Computed values

compound & space group & case & method & remark & result \\
\hline
NiIrZr2Ge4 & Pm, No. 6 & - & vdW-DF2 & - & electronic DOS in a window of about ±0.4 eV centered on the Fermi energy 0.420 states/eV per atom \\
MoTlOCl4 & - & sheet & r2SCAN & - & valence band maximum below the vacuum level 6.56 eV \\
In2PAs (010) surface & Cm, No. 8 & 10.6 Å film & HSE12 & - & calculated VBM–CBM gap 1.76 eV \\
ZnCu2Au (110) surface & Pmmm, No. 47 & 4.4 Å film & HSE06 & doubtful: it includes the strain energy of another functional's geometry & surface energy 0.94 J/m² \\
YB2C2 (101) surface & I4/mcm, No. 140 & 6.4 Å film & PET-OMAD-S (machine-learned potential) & - & surface energy 1.86 J/m² \\
HfK2PoO6 & Fm-3m, No. 225 & niobium dopant on a hafnium site, 1 in 4 & r2SCAN-L & - & substitution energy E_sub 1.26 eV \\
RhCuNi2Pd2 & I4mm & - & PET-OMat-S (machine-learned potential) & - & VRH shear modulus G 67.61 GPa; VRH-averaged elastic modulus E 179.4 GPa; ω_max(Γ) of the simulation cell 244.1 1/cm; ΔH_mix relative to RhNi3Pd2 (P4/mmm) and RhCu3Pd2 (P4/mmm) -3.628 meV/atom; isotropic Poisson ratio (VRH) 0.327; polycrystalline longitudinal sound velocity 5.008 km s⁻¹ \\
Sc8FeCu2 & C2/m & - & LDA & - & electronic DOS in a window of about ±0.4 eV centered on the Fermi energy 0.892 states/eV per atom \\
Rh2AsSb & P21/c, No. 14 & - & PBEsol & - & V/N 16.8 A^3/atom \\
Al2VTi (100) surface & I4/mmm, No. 139 & 5.8 Å film & r2SCAN+D3(BJ)-ATM & doubtful: the cells may be in different spin or electronic states, so their differences needn't come from the stated change & electronic DOS in a window of about ±0.2 eV centered on the Fermi energy 0.546 states/eV per atom \\
BaSrCuAsO & Pm & - & r2SCAN+rVV10 & - & V/N 22.5 A^3/atom \\
In2Sb2Se3Te3 & C2/m & - & r2SCAN+D3(BJ) & - & formation energy -0.33 eV atom⁻¹ \\
In4Se3S & - & antimony dopant on a selenium site (site 3 of 3) in a sheet, 1 in 12 & r2SCAN+D3(BJ) & - & total spin moment m_s of the cell 1 μB; maximum site-projected spin moment 0.284 μB \\
AlNi2V (110) surface & P4/mmm, No. 123 & 3.7 Å film & PBEsol+SOC & - & surface energy 2.25 J/m² \\
IrPd5 & P-6m2 & Pt substituting for Pd (site 2 of 3), 1 in 45 & r2SCAN & - & electronic DOS in a window of about ±0.4 eV centered on the Fermi energy 1.673 states/eV per atom \\
Al3NiCoIr (010) surface & Amm2, No. 38 & 6.2 Å film & PBEsol & - & magnetic moment per atom 0.00 Bohr magnetons per atom \\
YGe & C2/c, No. 15 & neutral germanium-on-yttrium antisite, 32-atom cell & r2SCAN+SOC & - & electronic DOS in a window of about ±0.4 eV centered on the Fermi energy 0.507 states/eV per atom \\
ScIr3B2 & P6/mmm & Mg substituting for Sc, 16.7% Mg & r2SCAN & doubtful: the cell's symmetry or starting geometry may have kept it from a lower structure & length of lattice vector a 5.537 Å; lattice parameter c 2.903 Å; ⟨d⟩ from the doped site to its 20 NNs 3.134 Å; per-atom volume change ΔV/V_0 -0.196 % \\
TiCrSiN (11-20) surface & R3m, No. 160 & 8.7 Å film & HSE06 & - & calculated VBM–CBM gap 0.00 eV \\
Mg2Sc2MnS6 & C2/m & - & PBEsol & - & V/N 18.8 A^3/atom \\
MnW4 & I4/m, No. 87 & - & SevenNet-0 (machine-learned potential) & - & stiffness matrix element C44 50.11 GPa; isotropic Poisson ratio (VRH) 0.430; polycrystalline longitudinal sound velocity 4.544 km s⁻¹; isotropic aggregate V_S 1.589 km s⁻¹; Debye temperature from elastic constants 216.4 K \\
NiPd2Fe4Mn & P4/mmm, No. 123 & - & TASK & - & magnetic moment per atom 2.15 Bohr magnetons per atom \\
CsTlK2S2 & Pmn21 & - & r2SCAN & - & hole effective mass m_h* harmonically averaged over directions 1.264 m0; median energy of optical excitations 5.025 eV \\
V2MoSi & Ama2 & - & SCAN+rVV10 & - & electronic DOS in a window of about ±0.4 eV centered on the Fermi energy 0.771 states/eV per atom \\
Mo2CoB2 & - & (100) film, about 11 Å thick, with Fe for the outermost Co & r2SCAN & - & magnetic moment per atom 0.17 Bohr magnetons per atom \\
MgRuGa & I4mm & - & MS1 & - & electronic DOS in a window of about ±0.2 eV centered on the Fermi energy 0.427 states/eV per atom; ⟨v_F⟩ 4.548 10⁵ m/s \\
Cu2Sc3CsTe6 & C2/m, No. 12 & neutral copper-on-scandium antisite (6-fold site), 36-atom cell, from the pure elements & PBEsol & - & formation enthalpy 4.01 eV \\
Al2Co & P4/mmm, No. 123 & neutral cobalt self-interstitial, 24-atom cell & HSE06 & - & electronic DOS in a window of about ±0.4 eV centered on the Fermi energy 0.276 states/eV per atom \\
CsMnBiCl6 & P312 & (11-20) surface, 13.7 Å film & AM05 & doubtful: it includes the strain energy of another functional's geometry & surface energy 0.15 J/m² \\
Mn5Si3-type Zr5Si3 & P63/mcm & Co substituting for Si, 1 in 12 & HSE06 & doubtful & substitution energy E_sub 3.47 eV \\
HgZnSeTe & P3m1 & neutral Zn vacancy (next to 3 Se and 1 Te), 32-atom cell & AM05 & - & calculated ε(lowest unoccupied) − ε(highest occupied) 0.000 eV \\
ZnCuRh2Sc4 (10-10) surface & R-3m, No. 166 & 5.3 Å film & r2SCAN & - & electron work function 3.41 eV \\